| Compound | Case | Functional | Remark | Result |
|---|---|---|---|---|
| O interstitial defect in amorphous InGaZnO4 | at a site where it rests at charge 0 as a peroxide ion, with O bonded to Ga at 1.94 Å, In at 2.21 Å, and O bonded to In at 2.10 Å, Zn at 2.17 Å | HSE06 | a learned potential made the glass; not checked against measurements, and a related check on crystals missed; a single hole may be bound too weakly; one site in one model | transition level below conduction band (0/-1) 0.91 eV; transition level below conduction band (-1/-2) 1.58 eV; transition level above valence band (0/-1) 1.47 eV; transition level above valence band (-1/-2) 0.80 eV |
| α-quartz SiO2 | defect pair of Ge on the Si site and As on the Si site (Ge_Si–As_Si), charge 0, spin 1/2, about C1 symmetry, nucleus: Ge with 4 O at 1.71 to 1.75 Å, part of the defect, 3.0 Å from the atom with the most spin | HSE06 | this charge is never the stable one | quadrupole coupling eQVzz/h of ⁷³Ge -11.6 MHz; field-gradient asymmetry η 0.72; net spin on the atom (in its Voronoi cell) -0.003 electrons; net s spin on the atom (in its PAW sphere) -0.003 electrons; net p spin on the atom (in its PAW sphere) -0.005 electrons |